{"formula": "lithium metagermanate (Li₂GeO₃)", "sg": "Cmc2₁", "case": "temperature: 300", "xc": "Boltzmann equation in PET-MAD, on a structure that the potential relaxed and DFT didn't", "MLIP-BTE fraction of phonon thermal conductivity arising from intermode tunneling at 300 K [%]": 2, "4-phonon scattering normalised by total scattering for heat-transporting modes at 300 K (phonon Boltzmann equation, MLFF) [%]": 5, "mean free path above which phonons carry half of the heat at 300 K (Boltzmann transport, machine-learned potential) [nm]": 46.7}
{"formula": "CaRh₂O₄", "sg": "Fd3̄m", "case": "temperature: 300", "xc": "Boltzmann equation in PET-MAD, on a structure that the potential relaxed and DFT didn't", "MLIP-BTE fraction of phonon thermal conductivity arising from intermode tunneling at 300 K [%]": 5, "4-phonon scattering normalised by total scattering for heat-transporting modes at 300 K (phonon Boltzmann equation, MLFF) [%]": 2, "mean free path above which phonons carry half of the heat at 300 K (Boltzmann transport, machine-learned potential) [nm]": 62.4}
{"formula": "Cs₂Zn₁₀P₃Br₁₃", "sg": "Cm", "case": "temperature: 300", "xc": "Boltzmann equation in PET-MAD, on a structure that the potential relaxed and DFT didn't", "MLIP-BTE fraction of phonon thermal conductivity arising from intermode tunneling at 300 K [%]": 52, "4-phonon scattering normalised by total scattering for heat-transporting modes at 300 K (phonon Boltzmann equation, MLFF) [%]": 22, "mean free path above which phonons carry half of the heat at 300 K (Boltzmann transport, machine-learned potential) [nm]": 4.9}
{"formula": "NaRhO₂", "sg": "R3̄m", "case": "temperature: 300", "xc": "Boltzmann equation in PET-MAD, on a structure that the potential relaxed and DFT didn't", "MLIP-BTE fraction of phonon thermal conductivity arising from intermode tunneling at 300 K [%]": 0.0, "4-phonon scattering normalised by total scattering for heat-transporting modes at 300 K (phonon Boltzmann equation, MLFF) [%]": 10, "mean free path above which phonons carry half of the heat at 300 K (Boltzmann transport, machine-learned potential) [nm]": 68.6}
{"formula": "Li₂ZnMo₂N₄", "sg": "P3̄m1", "case": "temperature: 300", "xc": "Boltzmann equation in PET-MAD, on a structure that the potential relaxed and DFT didn't", "MLIP-BTE fraction of phonon thermal conductivity arising from intermode tunneling at 300 K [%]": 1, "4-phonon scattering normalised by total scattering for heat-transporting modes at 300 K (phonon Boltzmann equation, MLFF) [%]": 6, "mean free path above which phonons carry half of the heat at 300 K (Boltzmann transport, machine-learned potential) [nm]": 32.7, "phonon thermal conductivity along a at 300 K from the BTE with MLIP force constants [W/(m·K)]": 37.01, "lattice thermal conductivity along the b axis at 300 K from the Boltzmann transport equation with a machine-learning potential [W/(m·K)]": 37.01, "lattice thermal conductivity along the c axis at 300 K (BTE, MLIP) [W/(m·K)]": 3.01}
{"formula": "KCoO₂", "sg": "P6₃/mmc", "case": "temperature: 300", "xc": "Boltzmann equation in PET-MAD, on a structure that the potential relaxed and DFT didn't", "MLIP-BTE fraction of phonon thermal conductivity arising from intermode tunneling at 300 K [%]": 1, "4-phonon scattering normalised by total scattering for heat-transporting modes at 300 K (phonon Boltzmann equation, MLFF) [%]": 16, "mean free path above which phonons carry half of the heat at 300 K (Boltzmann transport, machine-learned potential) [nm]": 26.1}
{"formula": "TiFeOsSi", "sg": "P4/nmm", "case": "temperature: 300", "xc": "Boltzmann equation in PET-OMat, on a structure that the potential relaxed and DFT didn't", "MLIP-BTE fraction of phonon thermal conductivity arising from intermode tunneling at 300 K [%]": 1, "4-phonon scattering normalised by total scattering for heat-transporting modes at 300 K (phonon Boltzmann equation, MLFF) [%]": 4, "mean free path above which phonons carry half of the heat at 300 K (Boltzmann transport, machine-learned potential) [nm]": 23.8}
{"formula": "Ba2CdP2", "sg": "Cmc21", "case": "temperature: 300", "xc": "Boltzmann equation in PET-MAD, on a structure that the potential relaxed and DFT didn't", "MLIP-BTE fraction of phonon thermal conductivity arising from intermode tunneling at 300 K [%]": 6, "4-phonon scattering normalised by total scattering for heat-transporting modes at 300 K (phonon Boltzmann equation, MLFF) [%]": 10, "mean free path above which phonons carry half of the heat at 300 K (Boltzmann transport, machine-learned potential) [nm]": 22.6}
{"formula": "ordered Cs₀.₅K₀.₅Sn", "sg": "C2/c", "case": "temperature: 300", "xc": "Boltzmann equation in PET-MAD, on a structure that the potential relaxed and DFT didn't", "MLIP-BTE fraction of phonon thermal conductivity arising from intermode tunneling at 300 K [%]": 34, "4-phonon scattering normalised by total scattering for heat-transporting modes at 300 K (phonon Boltzmann equation, MLFF) [%]": 15, "mean free path above which phonons carry half of the heat at 300 K (Boltzmann transport, machine-learned potential) [nm]": 6.6}
{"formula": "CdPdF₄", "sg": "C2/m", "case": "temperature: 300", "xc": "Boltzmann equation in PET-MAD, on a structure that the potential relaxed and DFT didn't", "MLIP-BTE fraction of phonon thermal conductivity arising from intermode tunneling at 300 K [%]": 13, "4-phonon scattering normalised by total scattering for heat-transporting modes at 300 K (phonon Boltzmann equation, MLFF) [%]": 12, "mean free path above which phonons carry half of the heat at 300 K (Boltzmann transport, machine-learned potential) [nm]": 7.0}
{"formula": "ordered Ba₂.₂₅Ca₀.₇₅LaSb₃", "sg": "R3", "case": "temperature: 300", "xc": "Boltzmann equation in PET-MAD, on a structure that the potential relaxed and DFT didn't", "MLIP-BTE fraction of phonon thermal conductivity arising from intermode tunneling at 300 K [%]": 27, "4-phonon scattering normalised by total scattering for heat-transporting modes at 300 K (phonon Boltzmann equation, MLFF) [%]": 10, "mean free path above which phonons carry half of the heat at 300 K (Boltzmann transport, machine-learned potential) [nm]": 13.4, "phonon thermal conductivity along a at 300 K from the BTE with MLIP force constants [W/(m·K)]": 0.68, "lattice thermal conductivity along the b axis at 300 K from the Boltzmann transport equation with a machine-learning potential [W/(m·K)]": 0.68, "lattice thermal conductivity along the c axis at 300 K (BTE, MLIP) [W/(m·K)]": 0.79}
{"formula": "TaRuP", "sg": "F-43m", "case": "temperature: 300", "xc": "Boltzmann equation in PET-OMat, on a structure that the potential relaxed and DFT didn't", "MLIP-BTE fraction of phonon thermal conductivity arising from intermode tunneling at 300 K [%]": 1, "4-phonon scattering normalised by total scattering for heat-transporting modes at 300 K (phonon Boltzmann equation, MLFF) [%]": 4, "mean free path above which phonons carry half of the heat at 300 K (Boltzmann transport, machine-learned potential) [nm]": 74.5}
{"formula": "Cs₂SbO₂(AsO₄)", "sg": "P2₁/m", "case": "temperature: 300", "xc": "Boltzmann equation in PET-MAD, on a structure that the potential relaxed and DFT didn't", "MLIP-BTE fraction of phonon thermal conductivity arising from intermode tunneling at 300 K [%]": 15, "4-phonon scattering normalised by total scattering for heat-transporting modes at 300 K (phonon Boltzmann equation, MLFF) [%]": 14, "mean free path above which phonons carry half of the heat at 300 K (Boltzmann transport, machine-learned potential) [nm]": 6.8}
{"formula": "LiP4", "sg": "C2/m", "case": "temperature: 300", "xc": "Boltzmann equation in PET-MAD, on a structure that the potential relaxed and DFT didn't", "MLIP-BTE fraction of phonon thermal conductivity arising from intermode tunneling at 300 K [%]": 2, "4-phonon scattering normalised by total scattering for heat-transporting modes at 300 K (phonon Boltzmann equation, MLFF) [%]": 21, "mean free path above which phonons carry half of the heat at 300 K (Boltzmann transport, machine-learned potential) [nm]": 40.2}
{"formula": "BaLa2ThO6", "sg": "P-3m1", "case": "temperature: 300", "xc": "Boltzmann equation in PET-MAD, on a structure that the potential relaxed and DFT didn't", "MLIP-BTE fraction of phonon thermal conductivity arising from intermode tunneling at 300 K [%]": 16, "4-phonon scattering normalised by total scattering for heat-transporting modes at 300 K (phonon Boltzmann equation, MLFF) [%]": 14, "mean free path above which phonons carry half of the heat at 300 K (Boltzmann transport, machine-learned potential) [nm]": 6.1}
{"formula": "RbTlTe₂", "sg": "I4/mcm", "case": "temperature: 300", "xc": "Boltzmann equation in PET-MAD, on a structure that the potential relaxed and DFT didn't", "MLIP-BTE fraction of phonon thermal conductivity arising from intermode tunneling at 300 K [%]": 6, "4-phonon scattering normalised by total scattering for heat-transporting modes at 300 K (phonon Boltzmann equation, MLFF) [%]": 14, "mean free path above which phonons carry half of the heat at 300 K (Boltzmann transport, machine-learned potential) [nm]": 15.8}
{"formula": "Bi2Te3", "sg": "P21/m", "case": "temperature: 300", "xc": "Boltzmann equation in PET-MAD, on a structure that the potential relaxed and DFT didn't", "MLIP-BTE fraction of phonon thermal conductivity arising from intermode tunneling at 300 K [%]": 14, "4-phonon scattering normalised by total scattering for heat-transporting modes at 300 K (phonon Boltzmann equation, MLFF) [%]": 11, "mean free path above which phonons carry half of the heat at 300 K (Boltzmann transport, machine-learned potential) [nm]": 21.3}
{"formula": "BaIn2O4", "sg": "P21/m", "case": "temperature: 300", "xc": "Boltzmann equation in PET-MAD, on a structure that the potential relaxed and DFT didn't", "MLIP-BTE fraction of phonon thermal conductivity arising from intermode tunneling at 300 K [%]": 5, "4-phonon scattering normalised by total scattering for heat-transporting modes at 300 K (phonon Boltzmann equation, MLFF) [%]": 3, "mean free path above which phonons carry half of the heat at 300 K (Boltzmann transport, machine-learned potential) [nm]": 20.9}
{"formula": "SrZnSbF", "sg": "P4/nmm", "case": "temperature: 300", "xc": "Boltzmann equation in PET-MAD, on a structure that the potential relaxed and DFT didn't", "MLIP-BTE fraction of phonon thermal conductivity arising from intermode tunneling at 300 K [%]": 5, "4-phonon scattering normalised by total scattering for heat-transporting modes at 300 K (phonon Boltzmann equation, MLFF) [%]": 9, "mean free path above which phonons carry half of the heat at 300 K (Boltzmann transport, machine-learned potential) [nm]": 15.7}
{"formula": "Cs₂PtP₂", "sg": "Cmcm", "case": "temperature: 300", "xc": "Boltzmann equation in PET-MAD, on a structure that the potential relaxed and DFT didn't", "MLIP-BTE fraction of phonon thermal conductivity arising from intermode tunneling at 300 K [%]": 20, "4-phonon scattering normalised by total scattering for heat-transporting modes at 300 K (phonon Boltzmann equation, MLFF) [%]": 16, "mean free path above which phonons carry half of the heat at 300 K (Boltzmann transport, machine-learned potential) [nm]": 7.4}
{"formula": "KAgO₂", "sg": "Cmcm", "case": "temperature: 300", "xc": "Boltzmann equation in PET-MAD, on a structure that the potential relaxed and DFT didn't", "MLIP-BTE fraction of phonon thermal conductivity arising from intermode tunneling at 300 K [%]": 6, "4-phonon scattering normalised by total scattering for heat-transporting modes at 300 K (phonon Boltzmann equation, MLFF) [%]": 17, "mean free path above which phonons carry half of the heat at 300 K (Boltzmann transport, machine-learned potential) [nm]": 7.9}
{"formula": "Be2PdS3", "sg": "P-4m2", "case": "temperature: 300", "xc": "Boltzmann equation in PET-MAD, on a structure that the potential relaxed and DFT didn't", "MLIP-BTE fraction of phonon thermal conductivity arising from intermode tunneling at 300 K [%]": 0.0, "4-phonon scattering normalised by total scattering for heat-transporting modes at 300 K (phonon Boltzmann equation, MLFF) [%]": 5, "mean free path above which phonons carry half of the heat at 300 K (Boltzmann transport, machine-learned potential) [nm]": 92.7}
{"formula": "KGaSnO₄", "sg": "Pmmn", "case": "temperature: 300", "xc": "Boltzmann equation in PET-MAD, on a structure that the potential relaxed and DFT didn't", "MLIP-BTE fraction of phonon thermal conductivity arising from intermode tunneling at 300 K [%]": 9, "4-phonon scattering normalised by total scattering for heat-transporting modes at 300 K (phonon Boltzmann equation, MLFF) [%]": 4, "mean free path above which phonons carry half of the heat at 300 K (Boltzmann transport, machine-learned potential) [nm]": 17.1}
{"formula": "strontium molybdate (SrMoO₄)", "sg": "I4₁/amd", "case": "temperature: 300", "xc": "Boltzmann equation in PET-MAD, on a structure that the potential relaxed and DFT didn't", "MLIP-BTE fraction of phonon thermal conductivity arising from intermode tunneling at 300 K [%]": 12, "4-phonon scattering normalised by total scattering for heat-transporting modes at 300 K (phonon Boltzmann equation, MLFF) [%]": 23, "mean free path above which phonons carry half of the heat at 300 K (Boltzmann transport, machine-learned potential) [nm]": 11.4}